First-principles data

Compound; Symmetry; System; Functional; Conduction band minimum below the vacuum level [eV]
MgS; P63mc; (10-10) surface, 6.9 Å film; PBE0@PBE; 2.52